DFT results

Calculations on ordered Sc0.8Al0.2N (space group C2/m) ((010) biaxial strain, ε = +2%) with PET-OMat-S (machine-learned potential) yield a total energy per atom referenced to zero strain of 11.86 meV atom⁻¹ and an average of the two in-plane principal stresses (tension taken as positive) of 8.455 GPa.

With rigid-ion Morse (force field), we obtain for barium metasilicate (space group Amm2) ((001) biaxial strain, ε = +2%) a total energy per atom referenced to zero strain of 8.091 meV atom⁻¹ and an average of the two in-plane principal stresses (tension taken as positive) of 4.676 GPa.

Calculations on diamond (carbon) ((001) biaxial strain, ε = +1%) with PBE+D3(BJ) yield a total energy per atom referenced to zero strain of 3.942 meV atom⁻¹ and an average of the two in-plane principal stresses (tension taken as positive) of 11.23 GPa.

Calculations on ordered Si0.5Ge0.5 (space group Imm2) ((001) biaxial strain, ε = -1.5%) with DFT-LDA yield a total energy per atom referenced to zero strain of 4.938 meV atom⁻¹ and an average of the two in-plane principal stresses (tension taken as positive) of -2.461 GPa.

Calculations on ordered Zr0.5Hf0.5O2 (space group P-4m2) ((001) biaxial strain, ε = +2%) with GGA-PBEsol yield a total energy per atom referenced to zero strain of 15.07 meV atom⁻¹ and an average of the two in-plane principal stresses (tension taken as positive) of 11.09 GPa.

With SevenNet-l3i5 (machine-learned potential), we obtain for InGaN2 (space group Cm) (+0.5% uniaxial strain along [001]) a total energy per atom referenced to zero strain of 0.179 meV atom⁻¹ and a uniaxial stress (tension positive) of 0.828 GPa.

Calculations on ordered Ga0.5Al0.5P (space group P-4m2) (+3% [100] uniaxial strain, lateral dimensions fixed) with WC yield a total energy per atom referenced to zero strain of 8.807 meV atom⁻¹ and a uniaxial stress (tension positive) of 4.519 GPa.

With GGA-PBE, we obtain for ordered Sn0.0625Si0.4375Ge0.5 (space group Cm) (biaxially strained by +2.4% in the (100) plane, cell otherwise fixed) (remark: doubtful) a total energy per atom referenced to zero strain of 13.69 meV atom⁻¹.

With MEAM (force field), we obtain for titanium nitride (biaxially strained by +3% in the (001) plane, cell otherwise fixed) a total energy per atom referenced to zero strain of 39.19 meV atom⁻¹ and an average of the two in-plane principal stresses (tension taken as positive) of 20.21 GPa.

Calculations on trigonal tellurium (biaxially strained by -2.25% in the (0001) plane, cell otherwise fixed) with vdW-DF2 (remark: doubtful: it relaxed to a cell whose proportions differ from the given one's by over 8%) yield a total energy per atom referenced to zero strain of 5.353 meV atom⁻¹ and an average of the two in-plane principal stresses (tension taken as positive) of -0.979 GPa.

With WC, we obtain for rhombohedral BTO ((10-10) biaxial strain, ε = +0.8%) a total energy per atom referenced to zero strain of 1.257 meV atom⁻¹ and an average of the two in-plane principal stresses (tension taken as positive) of 1.950 GPa.

Calculations on Al2SeS (space group P3m1) (-0.8% biaxial strain in the (0001) plane) with PBE+D3(BJ) yield a total energy per atom referenced to zero strain of 1.211 meV atom⁻¹ and an average of the two in-plane principal stresses (tension taken as positive) of -1.027 GPa.

With SevenNet-0 (machine-learned potential), we obtain for Sn2ZnCdO6 (space group R3) ((0001) biaxial strain, ε = +0.5%) a total energy per atom referenced to zero strain of 0.551 meV atom⁻¹ and an average of the two in-plane principal stresses (tension taken as positive) of 1.382 GPa.

With PET-OMat-S (machine-learned potential), we obtain for NiPdFe6 (space group P4/mmm) ((001) biaxial strain, ε = -1.5%) a total energy per atom referenced to zero strain of 0.730 meV atom⁻¹ and an average of the two in-plane principal stresses (tension taken as positive) of -0.655 GPa.

Calculations on ordered Si1.5Ge0.5C (space group Cc) ((001) biaxial strain, ε = +2.4%) with CHGNet 0.3.0 (machine-learned potential) yield a total energy per atom referenced to zero strain of 13.50 meV atom⁻¹ and an average of the two in-plane principal stresses (tension taken as positive) of 6.862 GPa.

Calculations on ordered AlP0.5As0.5 (space group R3m) ([0001], [1-100] shear strain component = +2.4%) with GGA-PBEsol yield a total energy per atom referenced to zero strain of 1.427 meV atom⁻¹ and a shearing stress of 0.876 GPa.